First-principles data

* cesium copper bromide (CsCu2Br3) (space group Cmcm, No. 63): HSEsol magnetic moment 0.00 μB per atom